Crystal, Symmetry, System, Theory, Result
In4Al3P4Bi3, R3m, on the lattice of In4Al3P4Sb3, r2SCAN, ⟨dNN⟩ 2.515 Å; mean bond length between the Bi site and its 4 nearest neighbours 2.720 Å
CaLaPdZn, #216, at the lattice parameters of CaLaPdAu, r2SCAN, ⟨dNN⟩ 3.158 Å; mean bond length between the Zn site and its 8 nearest neighbours 3.158 Å
FeGa5Hf, #123, "[100] axis strained by -3.6%, remaining dimensions unchanged", r2SCAN, ⟨dNN⟩ 2.501 Å; shortest Ga–X distance (X in the first shell) 2.351 Å; first-shell Ga bond distance (max.) 2.881 Å
CuLaNiSi, #187, at the lattice parameters of SrNiCuSi, r2SCAN, ⟨dNN⟩ 2.544 Å; mean bond length between the La site and its 14 nearest neighbours 3.338 Å
Lu2SbTe, #160, at the lattice parameters of Y2SbTe, r2SCAN, ⟨dNN⟩ 3.057 Å; mean bond length between the Lu site and its 6 nearest neighbours 3.115 Å
SrSnSSe, P4/mmm, on the lattice of SrPbSSe, HSE06, ⟨dNN⟩ 3.046 Å; mean bond length between the Sn site and its 6 nearest neighbours 3.058 Å
PtTe5, #10, "[010], [100] shear strain component = +1.12%", r2SCAN, ⟨dNN⟩ 2.775 Å; shortest Pt–X distance (X in the first shell) 2.720 Å; first-shell Pt bond distance (max.) 2.734 Å
TaRu2Cu, I-4m2, on the lattice of TaRu2Pt, r2SCAN, ⟨dNN⟩ 2.751 Å; mean bond length between the Cu site and its 12 nearest neighbours 2.757 Å
AgAu3Cu2, #123, at the lattice parameters of Pd3AgCu2, r2SCAN, ⟨dNN⟩ 2.614 Å; mean first-shell distance at the Au site 2.745 Å
MgLuCu3Ag, R3m, on the lattice of MgScCu3Ag, r2SCAN, ⟨dNN⟩ 2.659 Å; mean bond length between the Lu site and its 16 nearest neighbours 3.018 Å
Ba2CF2N2, #164, at the lattice parameters of Sr2CN2F2, r2SCAN, ⟨dNN⟩ 1.968 Å; mean bond length between the Ba site and its 7 nearest neighbours 2.570 Å
LaGe2, I41/amd, on the lattice of LaSi2, r2SCAN, ⟨dNN⟩ 2.612 Å; mean bond length between the Ge site and its 3 nearest neighbours 2.407 Å